Calculated properties

bare θ-TaN(0001), ending in Ta, surface Ta atom (bonded to 3 N, and to 2 C and O of the adsorbate; level with the adsorbate-free surface's top heavy atom; one of 2 alike) beside reacted hexafluoroacetylacetone (enol) (split into C5HF6O2 (on Ta) and H (on Ta)), coverage = 1.12/nm2
functional: RPBE ΔSCF on r2SCAN+rVV10 geometries
remark: its lab check passed, but had no case like this; the surface is metastable, as it has a lower form; its calibration, in a metal, may not carry over; other products may be lower
Ta 4f7/2 core-level binding energy relative to EF (calibrated against one experimental peak): 22.86 eV